Calculated properties

amorphous Al2O3 with 7.2 F atoms/nm², Cl atom (bonded to Cl, and to Al of the surface) of intact adsorbed Cl2, coverage 0.90 × 10¹⁴ cm⁻²; r2SCAN ΔSCF on r2SCAN+rVV10 geometries (remark: not checked against measurements; one small patch, and a learned potential made the glass; the surface is metastable, as it has a lower form); Cl 2p3/2 initial-state shift vs Cl bound to Cl in gaseous Cl2 1.50 eV